Calculated properties

Q: What does HSE06 give for CoNi2Ga intermetallic [P4/mmm, no. 123] (-1% (001) biaxial strain)?
A: The volume is 11.6 Å³ per atom.

Task: estimate the PBEsol result for Hf4C2AsS [P-6m2, no. 187] (+1% axial strain in the [0001] direction).
Answer: volume 15.0 Å³ per atom

Q: What does PBEsol give for YSc2InC (yttrium scandium indium carbide) [P4/mmm, no. 123]?
A: The bulk modulus is 97 GPa.

Q: What does HSE06 give for LuLiO2 (lutetium lithium oxide) [P6_3/mmc, no. 194]?
A: The calculated smallest direct gap is 4.532 eV.

Task: estimate the HSE06 result for ErZrCo2 [Fm-3m] (+3% biaxial strain in the (110) plane).
Answer: calculated band gap 0.00 eV

Q: What does M06-SX give for AuGaSe2 (gold gallium selenide) [P4_2/m, no. 84]?
A: The calculated band gap is 3.67 eV.

Q: What does SG4 give for K8AgAuBr6 [Immm]?
A: The calculated smallest direct gap is 2.204 eV.

Q: What does WC give for Mg2PbSnSe4 (magnesium lead tin selenide) [Pmm2, no. 25]?
A: The calculated band gap is 0.78 eV.